Computed values

Ba₂MgPt₃Ga₄ in No. 115; r²SCAN; heat of formation: -0.73 eV per atom